Calculated properties

According to HSE06, interstitial N in monoclinic ZrO2 (P21/c) (net spin 1 μB at charge -2 and 0 μB at charge -3) (remark: one charge is never the lowest (negative U); such values missed their lab check) has an E(q = -2, R_eq of q = -3) − E(q = -2, R_eq of q = -2) of 1.76 eV, a dimensionless Huang–Rhys coupling constant S for the defect relaxing in charge state -2 from its charge -3 geometry of 61, a ħΩ (charge -2, -2/-3 configuration coordinate) of 26 meV, an E(q = -3, R_eq of q = -2) − E(q = -3, R_eq of q = -3) of 1.72 eV, a dimensionless Huang–Rhys coupling constant S for the defect relaxing in charge state -3 from its charge -2 geometry of 58 and a ħΩ (charge -3, -2/-3 configuration coordinate) of 27 meV.

At the HISS level, a Ga_Si-V_Si pair in 4H-carborundum (P6_3mc) (Si(h)–Si(h) pair, M = 1 μB (q = 0), M = 2 μB (q = -1), metastable at q = -1) (remark: the same atoms are lower as another defect; may be a broken-symmetry spin state; the spin is unsure; the pair isn't bound at some charges; such values missed their lab check) shows an E(q = 0, R_eq of q = -1) − E(q = 0, R_eq of q = 0) of 0.35 eV, a dimensionless Huang–Rhys coupling constant S for the defect relaxing in charge state 0 from its charge -1 geometry of 6.0, a ħΩ (charge 0, 0/-1 configuration coordinate) of 50 meV, an E(q = -1, R_eq of q = 0) − E(q = -1, R_eq of q = -1) of 0.40 eV, a dimensionless Huang–Rhys coupling constant S for the defect relaxing in charge state -1 from its charge 0 geometry of 6.8 and a ħΩ (charge -1, 0/-1 configuration coordinate) of 52 meV.

According to HSE06, the point defect Mg_Ge in α-quartz germanium oxide (P3_121) (overall spin moment 0 μB when the defect charge is 0, 1 μB when it is -1, metastable arrangement when it is -1) (remark: it has rearranged away from the named sites; from an extrapolated curve; such values missed their lab check) has an E(q = -1, R_eq of q = 0) − E(q = -1, R_eq of q = -1) of 1.99 eV.

According to DD-r2SCAN, In on Si's site next to interstitial Ni in diamond cubic Si (Fd-3m) (net spin 0 μB at charge +1 and 1 μB at charge 0) (remark: such values missed their lab check) has an E(q = +1, R_eq of q = 0) − E(q = +1, R_eq of q = +1) of 0.07 eV, a dimensionless Huang–Rhys coupling constant S for the defect relaxing in charge state +1 from its charge 0 geometry of 3.1, a ħΩ (charge +1, +1/0 configuration coordinate) of 23 meV, an E(q = 0, R_eq of q = +1) − E(q = 0, R_eq of q = 0) of 0.08 eV, a dimensionless Huang–Rhys coupling constant S for the defect relaxing in charge state 0 from its charge +1 geometry of 3.3 and a ħΩ (charge 0, +1/0 configuration coordinate) of 24 meV.

According to DD-r2SCAN, a P_Si-P_Si pair in β-trisilicon tetranitride (P6_3/m) (total spin moment of 1 μB in the -1 charge state and 0 μB in the -2 charge state) (remark: it has rearranged away from the named sites; one charge is never the lowest (negative U); such values missed their lab check) has an E(q = -1, R_eq of q = -2) − E(q = -1, R_eq of q = -1) of 1.38 eV, a dimensionless Huang–Rhys coupling constant S for the defect relaxing in charge state -1 from its charge -2 geometry of 27, a ħΩ (charge -1, -1/-2 configuration coordinate) of 46 meV, an E(q = -2, R_eq of q = -1) − E(q = -2, R_eq of q = -2) of 1.33 eV, a dimensionless Huang–Rhys coupling constant S for the defect relaxing in charge state -2 from its charge -1 geometry of 22 and a ħΩ (charge -2, -1/-2 configuration coordinate) of 54 meV.

At the HSE06 level, Ti on Hf's site next to interstitial Li in monoclinic HfO2 (P21/c) (net spin 1 μB at charge +2 and 0 μB at charge +1) (remark: the same atoms are lower as another defect; from an extrapolated curve; such values missed their lab check) shows an E(q = +2, R_eq of q = +1) − E(q = +2, R_eq of q = +2) of 1.02 eV and a dimensionless Huang–Rhys coupling constant S for the defect relaxing in charge state +2 from its charge +1 geometry of 29.

At the HSE06 level, a Mg_Hf-V_O pair in ordered Hf0.5Zr0.5O2 (Pc) (2Hf+1Zr-coordinated O site (mean 2.11 Å), net spin polarization 1 μB in the -1 charge state and 0 μB in the -2 charge state, -2 state taken in its metastable configuration) (remark: such values missed their lab check) shows an E(q = -1, R_eq of q = -2) − E(q = -1, R_eq of q = -1) of 0.97 eV, a dimensionless Huang–Rhys coupling constant S for the defect relaxing in charge state -1 from its charge -2 geometry of 26, a ħΩ (charge -1, -1/-2 configuration coordinate) of 30 meV, an E(q = -2, R_eq of q = -1) − E(q = -2, R_eq of q = -2) of 0.84 eV, a dimensionless Huang–Rhys coupling constant S for the defect relaxing in charge state -2 from its charge -1 geometry of 23 and a ħΩ (charge -2, -1/-2 configuration coordinate) of 28 meV.

According to HISS, an Y_Al-V_O pair in corundum (aluminium oxide) (overall spin moment 0 μB when the defect charge is +2, 1 μB when it is +1, metastable arrangement when it is +2) (remark: such values missed their lab check) has an E(q = +2, R_eq of q = +1) − E(q = +2, R_eq of q = +2) of 1.48 eV, a dimensionless Huang–Rhys coupling constant S for the defect relaxing in charge state +2 from its charge +1 geometry of 23, a ħΩ (charge +2, +2/+1 configuration coordinate) of 57 meV, an E(q = +1, R_eq of q = +2) − E(q = +1, R_eq of q = +1) of 1.46 eV, a dimensionless Huang–Rhys coupling constant S for the defect relaxing in charge state +1 from its charge +2 geometry of 22 and a ħΩ (charge +1, +2/+1 configuration coordinate) of 58 meV.